Simulation summary

Formula & Space group & Case & Functional & Remark & Result \\
\hline
AlN & - & substitutional As impurity at the Al site, q = -2, As relaxed off-site, no electron–phonon scattering, defect density 1e20 cm⁻³, isotropic average & r2SCAN + T-matrix and Boltzmann transport & this method missed its lab check on dopants that give free carriers; the defect's scattering is probably a little low & lattice thermal conductivity (T = 300 K, boundary mean free path Λ$_b$ = 20 nm) 23.9 W m⁻¹ K⁻¹; lattice thermal conductivity (T = 300 K, boundary mean free path Λ$_b$ = 100 nm) 41.6 W m⁻¹ K⁻¹; lattice thermal conductivity (T = 300 K, boundary mean free path Λ$_b$ = 1000 nm) 58.0 W m⁻¹ K⁻¹ \\
bixbyite In$_2$O$_3$ & - & substitutional H impurity at the O site, 1×10²⁰ cm⁻³ of defects in the +1 charge state, neglecting phonon-carrier scattering & PBEsol (partly with r2SCAN force constants) + T-matrix and Boltzmann transport & the same calculation in r2SCAN missed its lab check on dopants that give free carriers; the defect's scattering is probably a little low; rough, as an atom is too loosely held to be harmonic & κ$_L$ (300 K, defect IFC perturbation only) 9.58 W m⁻¹ K⁻¹ \\
4H-SiC & - & substitutional Pt impurity at the Si site, 4H phase, 1×10²⁰ defects/cm³ on Si h sites, -1 charge state, spin moment 3 μ$_B$ each, excluding scattering by free carriers, isotropic average & PBEsol (partly with r2SCAN force constants) + T-matrix and Boltzmann transport & the same calculation in r2SCAN missed its lab check on dopants that give free carriers; leaves out scattering by the defect's spin or reorientation; from a small supercell, whose images affect the defect strongly & κ$_L$ (300 K, defect mass perturbation only) 130 W m⁻¹ K⁻¹ \\
diamond (C) & - & Fe in an interstitial position, neutral defect with 2 unpaired electrons, concentration 1 × 10²⁰ cm⁻³ & r2SCAN + T-matrix and Boltzmann transport & this method missed its lab check; leaves out scattering by the defect's spin or reorientation & lattice thermal conductivity κ$_L$ at 300 K with the defect modeled as a massless force-constant perturbation 548 W m⁻¹ K⁻¹ \\
rhombohedral ZnInGaO$_4$ & R3m & vacancy on O's site, ordered configuration, Zn1In3-coordinated O site, defect charge +2, 1×10²⁰ defects per cm³, scattering by free carriers not included & r2SCAN + T-matrix and Boltzmann transport & this method missed its lab check on dopants that give free carriers; the defect's scattering is probably a little low; the real, disordered material conducts heat much less well; a lower structure may have been missed; this charge state may not be the stable one & in-plane (⊥ c) lattice thermal conductivity at 300 K 21.7 W m⁻¹ K⁻¹; κ$_{ph}$(300 K) along c 16.6 W m⁻¹ K⁻¹ \\
alpha-Al$_2$O$_3$ & - & substitutional Sr impurity at the Al site, q = -1, Sr relaxed off-site, no electron–phonon scattering, defect density 1e20 cm⁻³, isotropic average & PBEsol (partly with r2SCAN force constants) + T-matrix and Boltzmann transport & the same calculation in r2SCAN missed its lab check on dopants that give free carriers; the defect's scattering is probably a little low & κ$_L$ (300 K, defect IFC perturbation only) 29.3 W m⁻¹ K⁻¹ \\
monoclinic HfO$_2$ & P2$_1$/c & substitutional As impurity at the Hf site, 1E20 defects/cm3, charge -1 each, free-carrier scattering off, lattice constants a < b < c & HSE06 (partly with r2SCAN force constants) + T-matrix and Boltzmann transport & the same calculation in r2SCAN missed its lab check on dopants that give free carriers; the defect's scattering is probably a little low; the host's anharmonic force constants fit less well than usual & lattice thermal conductivity κ$_{lat}$ in the [100] direction at 300 K 12.0 W m⁻¹ K⁻¹; phonon thermal conductivity in the b direction at 300 K 12.8 W m⁻¹ K⁻¹; lattice thermal conductivity perpendicular to the ab plane at 300 K 10.3 W m⁻¹ K⁻¹ \\
zinc-blende GaP & F-43m & O on P's site, charge -1, no free-carrier scattering, 1e20 defects/cm³ & r2SCAN + T-matrix and Boltzmann transport & this method missed its lab check on dopants that give free carriers; the defect's scattering is probably a little low & κ$_L$ (300 K, defect IFC perturbation only) 35.6 W m⁻¹ K⁻¹ \\
AlSb & F-43m & C on Al's site, charge +1, no free-carrier scattering & r2SCAN + T-matrix and Boltzmann transport & this method missed its lab check on dopants that give free carriers; the defect's scattering is probably a little low & κ$_{ph}$ (T = 300 K, n$_{def}$ = 1 × 10¹⁷ cm⁻³) 62.7 W m⁻¹ K⁻¹; phononic thermal conductivity at 300 K with 1 × 10¹⁸ defects per cubic centimeter 61.5 W m⁻¹ K⁻¹; lattice thermal conductivity at 300 K for a defect concentration of 1 × 10¹⁹ cm⁻³ 52.9 W m⁻¹ K⁻¹; κ$_L$ at 300 K with 1 × 10²⁰ defects/cm³ 31.5 W m⁻¹ K⁻¹; lattice thermal conductivity at 300 K for a defect concentration of 1 × 10²¹ cm⁻³ 14.6 W m⁻¹ K⁻¹ \\
GaAs & - & substitutional Be impurity at the Ga site, charge state -1, free-carrier scattering neglected & r2SCAN + T-matrix and Boltzmann transport & this method missed its lab check on dopants that give free carriers; the defect's scattering is probably a little low & κ$_{ph}$ (T = 300 K, n$_{def}$ = 1 × 10¹⁷ cm⁻³) 42.6 W m⁻¹ K⁻¹; phononic thermal conductivity at 300 K with 1 × 10¹⁸ defects per cubic centimeter 42.4 W m⁻¹ K⁻¹; lattice thermal conductivity at 300 K for a defect concentration of 1 × 10¹⁹ cm⁻³ 41.0 W m⁻¹ K⁻¹; κ$_L$ at 300 K with 1 × 10²⁰ defects/cm³ 33.0 W m⁻¹ K⁻¹; lattice thermal conductivity at 300 K for a defect concentration of 1 × 10²¹ cm⁻³ 17.4 W m⁻¹ K⁻¹ \\
β-Si3N4 & P63/m & Ta on Si's site, charge +1, no free-carrier scattering, 1e20 defects/cm³ & PBEsol (partly with r2SCAN force constants) + T-matrix and Boltzmann transport & the same calculation in r2SCAN missed its lab check on dopants that give free carriers; the defect's scattering is probably a little low; this method makes the pure crystal's conductivity far too high & in-plane (⊥ c) lattice thermal conductivity at 300 K 38.5 W m⁻¹ K⁻¹; κ$_{ph}$(300 K) along c 75.3 W m⁻¹ K⁻¹ \\
InN & - & vacancy on In's site, charge state -3, free-carrier scattering neglected, defect concentration 1 × 10²⁰ cm⁻³, directionally averaged & r2SCAN + T-matrix and Boltzmann transport & this method missed its lab check on dopants that give free carriers; the defect's scattering is probably a little low; a lower structure may have been missed; this charge state may not be the stable one & lattice thermal conductivity (T = 300 K, boundary mean free path Λ$_b$ = 20 nm) 7.47 W m⁻¹ K⁻¹; lattice thermal conductivity (T = 300 K, boundary mean free path Λ$_b$ = 100 nm) 12.9 W m⁻¹ K⁻¹; lattice thermal conductivity (T = 300 K, boundary mean free path Λ$_b$ = 1000 nm) 20.2 W m⁻¹ K⁻¹ \\
GaN & - & substitutional Ba impurity at the Ga site, charge state -1, free-carrier scattering neglected, defect concentration 1 × 10²⁰ cm⁻³, directionally averaged & r2SCAN + T-matrix and Boltzmann transport & this method missed its lab check on dopants that give free carriers & κ$_L$ (300 K, defect mass perturbation only) 146 W m⁻¹ K⁻¹ \\
MgO & Fm-3m & As on O's site, charge +1, 2 unpaired electrons, no free-carrier scattering, 1e20 defects/cm³ & PBEsol (partly with r2SCAN force constants) + T-matrix and Boltzmann transport & the same calculation in r2SCAN missed its lab check on dopants that give free carriers; the defect's scattering is probably a little low; leaves out scattering by the defect's spin or reorientation & lattice thermal conductivity (T = 300 K, boundary mean free path Λ$_b$ = 20 nm) 14.4 W m⁻¹ K⁻¹; lattice thermal conductivity (T = 300 K, boundary mean free path Λ$_b$ = 100 nm) 20.7 W m⁻¹ K⁻¹; lattice thermal conductivity (T = 300 K, boundary mean free path Λ$_b$ = 1000 nm) 26.8 W m⁻¹ K⁻¹ \\
wurtzite ZnO & P63mc & vacancy on O's site, neutral, 1e20 defects/cm³ & HSE06 (partly with r2SCAN force constants) + T-matrix and Boltzmann transport & the same calculation in r2SCAN missed its lab check; a lower structure may have been missed; this charge state may not be the stable one & in-plane (⊥ c) lattice thermal conductivity at 300 K 36.5 W m⁻¹ K⁻¹; κ$_{ph}$(300 K) along c 37.3 W m⁻¹ K⁻¹ \\
Ge & - & substitutional Pt dopant, uncharged & HSE06 (partly with r2SCAN force constants) + T-matrix and Boltzmann transport & the same calculation in r2SCAN missed its lab check; rough, as its electronic state depends on the k-points; rough, as an atom is too loosely held to be harmonic; the force constants are rough & κ$_{ph}$ (T = 300 K, n$_{def}$ = 1 × 10¹⁷ cm⁻³) 64.0 W m⁻¹ K⁻¹; phononic thermal conductivity at 300 K with 1 × 10¹⁸ defects per cubic centimeter 56.9 W m⁻¹ K⁻¹; lattice thermal conductivity at 300 K for a defect concentration of 1 × 10¹⁹ cm⁻³ 39.9 W m⁻¹ K⁻¹; κ$_L$ at 300 K with 1 × 10²⁰ defects/cm³ 15.8 W m⁻¹ K⁻¹; lattice thermal conductivity at 300 K for a defect concentration of 1 × 10²¹ cm⁻³ 3.16 W m⁻¹ K⁻¹ \\
β-Ga$_2$O$_3$ & C2/m & substitutional Cu impurity at the Ga site, Ga(oct) site, charge state 0, spin S = 2/2, [defect] = 1 × 10²⁰ cm⁻³, directional average & r2SCAN + T-matrix and Boltzmann transport & this method missed its lab check; leaves out scattering by the defect's spin or reorientation & lattice thermal conductivity (T = 300 K, boundary mean free path Λ$_b$ = 20 nm) 6.00 W m⁻¹ K⁻¹; lattice thermal conductivity (T = 300 K, boundary mean free path Λ$_b$ = 100 nm) 9.91 W m⁻¹ K⁻¹; lattice thermal conductivity (T = 300 K, boundary mean free path Λ$_b$ = 1000 nm) 15.1 W m⁻¹ K⁻¹ \\
monoclinic ZrO$_2$ & P2$_1$/c & substitutional In impurity at the Zr site, 1E20 defects/cm3, charge -1 each, free-carrier scattering off, lattice constants a < b < c & r2SCAN + T-matrix and Boltzmann transport & this method missed its lab check on dopants that give free carriers; the defect's scattering is probably a little low; the host's anharmonic force constants fit less well than usual & lattice thermal conductivity κ$_{lat}$ in the [100] direction at 300 K 9.93 W m⁻¹ K⁻¹; phonon thermal conductivity in the b direction at 300 K 11.6 W m⁻¹ K⁻¹; lattice thermal conductivity perpendicular to the ab plane at 300 K 8.86 W m⁻¹ K⁻¹ \\
diamond cubic Si & Fd-3m & W on Si's site, neutral, 2 unpaired electrons, 1e20 defects/cm³ & PBEsol (partly with r2SCAN force constants) + T-matrix and Boltzmann transport & the same calculation in r2SCAN missed its lab check; leaves out scattering by the defect's spin or reorientation; from a small supercell, whose images affect the defect strongly & lattice thermal conductivity (T = 300 K, boundary mean free path Λ$_b$ = 20 nm) 10.9 W m⁻¹ K⁻¹; lattice thermal conductivity (T = 300 K, boundary mean free path Λ$_b$ = 100 nm) 19.0 W m⁻¹ K⁻¹; lattice thermal conductivity (T = 300 K, boundary mean free path Λ$_b$ = 1000 nm) 26.6 W m⁻¹ K⁻¹ \\
InP & - & substitutional Cd impurity at the In site, 1×10²⁰ cm⁻³ of defects in the -1 charge state, neglecting phonon-carrier scattering & r2SCAN + T-matrix and Boltzmann transport & this method missed its lab check on dopants that give free carriers; the defect's scattering is probably a little low & lattice thermal conductivity (T = 300 K, boundary mean free path Λ$_b$ = 20 nm) 4.45 W m⁻¹ K⁻¹; lattice thermal conductivity (T = 300 K, boundary mean free path Λ$_b$ = 100 nm) 11.2 W m⁻¹ K⁻¹; lattice thermal conductivity (T = 300 K, boundary mean free path Λ$_b$ = 1000 nm) 26.2 W m⁻¹ K⁻¹ \\